Simulation summary

Calculations on Zr3MnO (space group Pm-3m, no. 221) (-3% [110] uniaxial strain) with PBEsol+U (remark: doubtful) yield a strain energy E_s of 7.631 meV per atom and a uniaxial stress (+ tensile, − compressive) of -4.528 GPa.
With r²SCAN, we obtain for PbCO2Cl (space group C2/m, no. 12) ((010)-plane biaxial strain: +1%) a strain energy E_s of 0.728 meV per atom and an average in-plane normal stress (+ tensile, − compressive) of 0.688 GPa.
Calculations on ZnO (zinc oxide) (space group R3m, no. 160) (+3% [0001] uniaxial strain) with Tersoff (force field) yield a strain energy E_s of 5.027 meV per atom and a uniaxial stress (+ tensile, − compressive) of 4.703 GPa.
With GGA-PBEsol, we obtain for Zn2SiO4-III (space group Pnma) (-1% biaxial strain in the (010) plane) a strain energy E_s of 0.895 meV per atom and an average in-plane normal stress (+ tensile, − compressive) of -1.158 GPa.
Calculations on Ga2AlN3 (space group P3m1, no. 156) (-1.5% [0001] uniaxial strain) with rVV10 yield a strain energy E_s of 2.989 meV per atom and a uniaxial stress (+ tensile, − compressive) of -5.390 GPa.
Calculations on Cr2Co (space group Fd-3m, no. 227) ((111) plane strained biaxially by -1.5%, remaining dimensions unchanged) with r²SCAN yield a strain energy E_s of 9.436 meV per atom and an average in-plane normal stress (+ tensile, − compressive) of -9.302 GPa.
With rVV10, we obtain for SnTe (tin telluride) (space group R-3m, no. 166) ((0001)-plane biaxial strain: -0.75%) a strain energy E_s of 0.768 meV per atom and an average in-plane normal stress (+ tensile, − compressive) of -0.475 GPa.
With r²SCAN, we obtain for half-Heusler ScPdSb ((001) plane strained biaxially by +1.5%, remaining dimensions unchanged) a strain energy E_s of 6.866 meV per atom and an average in-plane normal stress (+ tensile, − compressive) of 3.383 GPa.
Calculations on CaMg5Se6 (space group C2/m, no. 12) ((100)-plane biaxial strain: +1%) with GGA-PBEsol yield a strain energy E_s of 1.621 meV per atom and an average in-plane normal stress (+ tensile, − compressive) of 1.214 GPa.
Calculations on rutile tin dioxide (applied [001]–[110] shear of +1.5%) with AM05 yield a strain energy E_s of 0.786 meV per atom and a τ of 1.362 GPa.
With r2SCAN+D4, we obtain for Cd2Hg2ZnS5 (space group R3m, no. 160) ((0001)-plane biaxial strain: -0.75%) a strain energy E_s of 0.809 meV per atom and an average in-plane normal stress (+ tensile, − compressive) of -0.716 GPa.
With rigid-ion Morse (force field), we obtain for MgZn5O6 (space group P-3m1, no. 164) (+1% [0001] uniaxial strain) a strain energy E_s of 0.847 meV per atom and a uniaxial stress (+ tensile, − compressive) of 2.990 GPa.